Simulation summary

Within LAK, AuSbSSe (space group R3m) is found to have a formation energy of -0.18 eV per atom.

Within GGA-PBEsol, TaMoN2 (space group P-3m1) is found to have a formation energy of -0.89 eV per atom.

Within DFT-LDA, NiAuSn8 (space group C222) is found to have a formation energy of -0.14 eV per atom.

cubic CsPbF3 was studied in GGA-PBE (remark: doubtful: it includes the strain energy of another functional's geometry), where its formation energy equals -2.49 eV per atom.

ordered Ta0.75Nb0.25N (space group Pmm2) was studied in SCAN (remark: doubtful: it includes the strain energy of another functional's geometry), where its formation energy equals -1.28 eV per atom.

Within SCAN, PbCaHf2O6 (space group I-42m) (remark: doubtful: it includes the strain energy of another functional's geometry) is found to have a formation energy of -3.26 eV per atom.

PdPtSi (space group P-62m) was studied in GGA-PBE (remark: doubtful: it includes the strain energy of another functional's geometry), where its formation energy equals -0.68 eV per atom.

Li6MnB4O10 (space group P-1) was studied in PBE+U, where its formation energy equals -2.63 eV per atom.